Calculated properties

compound  space group  system  functional  remark  result  experimental value
Ca3Sc2O6  I4/mmm  at 6 GPa  r²SCAN  -  cell volume per atom 13.1 Å³/atom  -
wurtzite AlN  P63mc  +1.5% shear strain between [1-100] and [11-20]  GLLB-SC  -  calculated Eg^dir 6.542 eV  unstrained AlN (wurtzite, P63mc): band gap 6.2 eV (298 K)
Ba₂PbS₃  P3̄m1, no. 164  -  PBEsol  -  cell volume per atom 29.7 Å³/atom  -
TiAg  Pm3̄m, no. 221  -  r²SCAN  -  magnetization M 0.58 μB/atom  -
Nb₂IrPd  P4/mmm, no. 123  -  PBEsol  -  B0 240 GPa  -
BaRhAu₂  R3̄m, no. 166  -  LDA  -  N(E) within ~0.2 eV of EF 0.630 states/eV per atom; mean carrier speed at the Fermi energy 4.529 10⁵ m/s  -
CsCl-type NiMn  -  +4.5% axial strain in the [111] direction  r²SCAN  -  N(E) within ~0.2 eV of EF 0.513 states/eV per atom; mean carrier speed at the Fermi energy 4.341 10⁵ m/s; spin polarization near the Fermi level -37.84 %; highest spin magnetic moment among all atomic sites 3.905 Bohr magnetons; strain-induced change in total energy 21.01 meV/atom; uniaxial stress σ (positive in tension) 11.13 GPa  -
ScZrIr₂  Fm3̄m, no. 225  -  SevenNet-l3i5 (machine-learned potential)  -  cell volume per atom 17.6 Å³/atom  -
GaAsSiS  P3m1, no. 156  -  SevenNet-l3i5+D3(BJ) (machine-learned potential)  -  modulus of rigidity (Hill average) 19.48 GPa; aggregate Young's modulus Y (VRH) 50.51 GPa; elastic stiffness constant C11 105.4 GPa; elastic stiffness constant C12 43.24 GPa; elastic stiffness constant C13 18.74 GPa; elastic stiffness constant C33 44.82 GPa  -
Cu2TlAlS4  I-42m  -  r²SCAN+rVV10  doubtful: the gap is so narrow that the bands may be crossed or inverted  calculated electronic band gap 0.04 eV  -
LaMnAs  P4/nmm, no. 129  -  r²SCAN+D3(BJ)  doubtful  E_form -0.95 eV per atom  -
Ge₄Sn₂SiC  Pm, no. 6  -  PBEsol  -  N(E) within ~0.4 eV of EF 0.246 states/eV per atom; modulus of rigidity (Hill average) 28.70 GPa; aggregate Young's modulus Y (VRH) 75.58 GPa; highest Γ-point phonon frequency of the simulation cell 507.2 cm^-1; mixing energy relative to Ge₄Si₃C and Ge₄Sn₃C in the Pm structure 70.23 meV/atom; isotropic Poisson ratio (VRH) 0.317  -